Calculated properties

crystal  symmetry  case  theory  remark  result
MgCdZnS₃  P6₃mc  -  PBEsol  -  Debye temperature from elastic constants 284.4 K
CaZnSn  P6₃mc  In-on-Sn substitution (In_Sn), site fraction 1/8  HSE06  -  DOS near EF (about ±0.4 eV) 0.131 states/eV per atom
BaSnO3  Imma  Rb substituting for Ba, 1 in 6  PBEsol  -  cell length a 5.834 angstrom; unit cell dimension b 8.253 angstrom; lattice constant c 5.834 angstrom; average bond length at the dopant site (12 nearest neighbors) 2.980 angstrom; change in average atomic volume 0.247 %
SrY₃Zn₄  P4/mmm  neutral vacant Y site (Va_Y) (site 2 of 3), 32-atom simulation cell, with respect to the elemental phases  SevenNet-l3i5 (machine-learned potential)  -  energy of formation 1.31 eV
Ta2SbO7F  Cmmm  -  mBJ  -  CBM effective mass 0.36 m0
SrAg₂Te₂  P3̄m1  (112̄0) face, thickness t = 13.9 Å  PBEsol  -  ionization potential (IP) 4.36 eV
TaIr  P4/mmm  -  HSE06  -  DOS near EF (about ±0.4 eV) 0.608 states/eV per atom
CaNbRh₂  -  (110)-oriented slab, approximately 9 Å thick, indexed in the unit cell of the ordered structure  PBEsol  -  cell length a 4.437 angstrom; unit cell dimension b 7.249 angstrom; ⟨dNN⟩ 2.689 angstrom; thickness between the outermost atoms 7.686 angstrom
Pt₂NiAl₄  R3̄m  (101̄0) face, thickness t = 4.8 Å  vdW-DF3-opt2  doubtful: it includes the strain energy of another functional's geometry  surface formation energy 1.76 J/m²
Ba2Ag2SeTeF2  P4mm  neutral Ag-on-Se antisite, 32-atom cell  r2SCAN  doubtful  computed maximum gap around the Fermi energy 1.444 eV
Ca3La4  -  (101) film, about 11 Å thick ({771} on the underlying cubic axes)  SG4  -  electron work function 2.81 eV
Ca₂Pt₄Zn₃Sn  P4̄m2  -  TM  -  DOS near EF (about ±0.4 eV) 0.355 states/eV per atom
Cd₅ZnS₄TeSe  Pm  -  HSE06  -  D_calc 5.018 g/cm^3; ⟨dNN⟩ 2.531 angstrom; cell length a 5.962 angstrom; unit cell dimension b 4.203 angstrom; lattice constant c 12.71 angstrom; conventional-cell β 90.16 °
FeSbSe  P2₁/c  (100) face, thickness t = 11.3 Å  SCAN+rVV10  doubtful: it includes the strain energy of another functional's geometry  surface formation energy 1.25 J/m²
InGa₃Al₄Se₈  P3m1  Pb-on-Ga substitution (Pb_Ga) (site 3 of 3), site fraction 1/9  LDA  doubtful  total spin magnetic moment of the cell 0.246 μ_B; largest on-site spin moment 0.040 μ_B
AgCu₃Au₄Sn₄  C2/m  (010) face, thickness t = 19.6 Å  SG4  -  electron work function 4.47 eV
NbAu2  I4/mmm  (001) surface, 18.1 Å film  HISS  doubtful: it includes the strain energy of another functional's geometry  surface formation energy 1.18 J/m²
CaNi₄O₈  R3̄m  -  r2SCAN  -  DOS near EF (about ±0.4 eV) 0.291 states/eV per atom; spin polarization near the Fermi level 13.22 %; largest on-site spin moment 1.685 μ_B
Ti₅In₆  Immm  -  HSE06  -  computed Eg 0.00 eV
Hf₂MnIr  P4/mmm  (110) face, thickness t = 11.2 Å  PBEsol  -  surface formation energy 2.37 J/m²
ZrPd3  I4/mmm  neutral Zr-on-Pd antisite (site 2 of 2), 32-atom cell  r2SCAN  -  average nearest-neighbor outward relaxation at the defect site 0.032 angstrom; largest atomic shift in the host crystal 0.203 angstrom
In₄P₂AsSb  P3m1  (112̄0) face, thickness t = 4.3 Å  HISS  doubtful: it includes the strain energy of another functional's geometry  surface formation energy 0.43 J/m²
ZrNi12  C2/m  Au substituting for Ni (12-fold site), 1 in 24  PBEsol  doubtful: it relaxed to a cell whose proportions differ from the given one's by over 8%  DOS near EF (about ±0.4 eV) 1.509 states/eV per atom; spin polarization near the Fermi level -38.96 %; total spin magnetic moment of the cell 8.391 μ_B; largest on-site spin moment 0.475 μ_B
CoO8Cl2  -  S substituting for Cl in a sheet, 1 in 6  PBEsol  doubtful  electron work function 7.15 eV
Hf₃FeCo₂  P3̄m1  neutral Hf antisite on the Fe site (Hf_Fe), 36 atoms per supercell  PBEsol  -  DOS near EF (about ±0.4 eV) 0.834 states/eV per atom; spin polarization near the Fermi level 6.03 %; total spin magnetic moment of the cell 8.764 μ_B; largest on-site spin moment 0.839 μ_B
CrIrAl₂  Fm3̄m  -  PET-OMat-S (machine-learned potential)  -  formation enthalpy -0.55 eV/atom
MgTi2Nb  P4/mmm  (110) surface, 9.3 Å film  PBEsol  -  DOS near EF (about ±0.2 eV) 1.377 states/eV per atom
Ir2AuZn3  P4/mmm  (101) surface, 11.6 Å film  PBEsol  -  surface formation energy 2.01 J/m²
Ba₃Mg₂Zn  P4/mmm  -  HSE06  -  DOS near EF (about ±0.2 eV) 0.711 states/eV per atom
SnGe₄Se₂Te₃  R3m  -  HSE06  -  computed maximum gap around the Fermi energy 0.271 eV; computed energy gap between occupied and unoccupied states 0.271 eV
Ga₂TeSe₂  P1  -  HSE06  -  enthalpy of mixing ΔH_mix from the Cc end members Ga₂Se₃ and Ga₂Te₃ 8.033 meV atom⁻¹
AsO  P-1  -  rVV10  -  DOS near EF (about ±0.4 eV) 0.138 states/eV per atom; shear modulus (VRH average) 21.03 GPa; Young's modulus (Voigt–Reuss–Hill average) 53.78 GPa; Voigt-Reuss-Hill Poisson ratio ν_VRH 0.279